compound, symmetry, functional, remark, total magnetic moment per atom [Bohr magnetons per atom]
rhombohedral BaHfSb2S6, R3, r2SCAN meta-GGA, -, 0.00
trigonal SrIr2As2, P3221, r2SCAN meta-GGA, -, 0.00
tetragonal Dy2InGe2, P4/mbm, r2SCAN meta-GGA, 4f moments left out, 0.00
Tl2SrO2, R-3m, HSE06 hybrid DFT, -, 0.00
trigonal Cu2CoRhO4, P-3m1, r2SCAN meta-GGA, -, 0.00
orthorhombic Tl3SeI, Cmcm, r2SCAN+rVV10, -, 0.00
tetragonal Nb2MoSnH2, P42/mmc, r2SCAN meta-GGA, -, 0.00
orthorhombic Na3YF6, Pna21, r2SCAN meta-GGA, -, 0.00
BiSb3O6, P1, rev-vdW-DF2, -, 0.00
FeB-type YCu, -, r2SCAN meta-GGA, -, 0.00
YGeTe4, Cmcm, r2SCAN+D4, -, 0.00
Na3LuF6, P-1, r2SCAN meta-GGA, -, 0.00